At the DFT (r2SCAN) level, tetragonal FeCuGe in P4/nmm shows an E<sub>f</sub> of 0.06 eV atom⁻¹. At the r²SCAN+rVV10 level, trigonal CaMn<sub>2</sub>Bi<sub>2</sub> in P-3m1 shows an E<sub>f</sub> of -0.41 eV atom⁻¹. According to r²SCAN+U, cubic Ra<sub>2</sub>UZrO<sub>6</sub> in Fm-3m has an E<sub>f</sub> of -3.49 eV atom⁻¹. At the DFT (r2SCAN) level, IrRb<sub>2</sub>Cl<sub>2</sub>F<sub>4</sub> in C2/m shows an E<sub>f</sub> of -2.08 eV atom⁻¹. According to r²SCAN+rVV10, C10H11Cl4GaN2 in Cmc21 has an E<sub>f</sub> of -0.32 eV atom⁻¹. At the r²SCAN+rVV10 level, orthorhombic La<sub>2</sub>CuTe in Cmcm shows an E<sub>f</sub> of -0.91 eV atom⁻¹. According to DFT (r2SCAN), K3LuB24 in Amm2 has an E<sub>f</sub> of -0.19 eV atom⁻¹. According to DFT (r2SCAN), tetragonal V<sub>4</sub>Cr<sub>3</sub>Rh in P4/mmm has an E<sub>f</sub> of -0.16 eV atom⁻¹. At the DFT (r2SCAN) level, tetragonal Ca<sub>3</sub>PdAg<sub>2</sub> in P4/mmm shows an E<sub>f</sub> of -0.41 eV atom⁻¹. At the r²SCAN+rVV10 level, triclinic VN<sub>3</sub>S<sub>2</sub>Cl<sub>2</sub> in P-1 shows an E<sub>f</sub> of -0.40 eV atom⁻¹. At the DFT (r2SCAN) level, monoclinic tribarium tungstate in P2<sub>1</sub>/c shows an E<sub>f</sub> of -2.91 eV atom⁻¹. According to DFT (r2SCAN), tetragonal MgTa<sub>2</sub>Ir<sub>3</sub> in P4/mmm has an E<sub>f</sub> of -0.61 eV atom⁻¹. According to r²SCAN+rVV10, monoclinic RbCrSnSe<sub>4</sub> in Pm has an E<sub>f</sub> of -0.87 eV atom⁻¹. At the r²SCAN+U level, trigonal RbLaPuBr<sub>6</sub> in P-31c shows an E<sub>f</sub> of -2.09 eV atom⁻¹. At the DFT (r2SCAN) level, Au4In3Sn in Pmm2 shows an E<sub>f</sub> of -0.23 eV atom⁻¹. According to r²SCAN+rVV10, rhombohedral K<sub>3</sub>CrPu<sub>3</sub>S<sub>8</sub> in R-3m has an E<sub>f</sub> of -1.73 eV atom⁻¹.